Q: What does SevenNet-0 (machine-learned potential) give for SrAgIn2Sn in I4mm?
A: The c44 is 5.42 GPa, the Poisson's ratio (Voigt–Reuss–Hill average) is 0.416, the longitudinal sound speed in the polycrystalline material is 2.713 km/s, the shear sound speed (polycrystalline) is 1.030 km/s and the Debye temperature from elastic constants is 114.4 K.

Task: estimate the GGA-PBEsol result for Na2Li4PSb in Pmm2.
Answer: effective mass of electrons 0.29 m_e

Q: What does HSE give for Sc2Ru3Sn in Cmmm?
A: The bulk modulus K is 177 GPa.

Task: estimate the MACE-MPA-0 (machine-learned potential) result for ordered Hg0.25Zn0.75S in Cm (at 1.5 GPa).
Answer: wavenumber of the lowest-lying optical phonon at the Brillouin zone centre (negative if imaginary) 36.02 1/cm